Computed values

amorphous SiO2 with 4.1 OH groups/nm², C atom (in C3H7ClSi; bonded to 2 H, C and Si) of the adsorbed product of the step O-H* + O-Si(nPr)Cl2* → (O)2Si(nPr)Cl* + HCl (earlier: Si(nPr)Cl3 binds at O-H and loses Cl as HCl), coverage 0.69 per nm² by HSE06 ΔSCF on r2SCAN+rVV10 geometries (remark: its lab check passed, but had no case like this; one small patch, and a learned potential made the glass; the surface is metastable, as it has a lower form; the product may have lower forms) -> C 1s core ionization energy (relative to the vacuum level of the surface with no adsorbate, calibrated using one experimental peak) 290.27 eV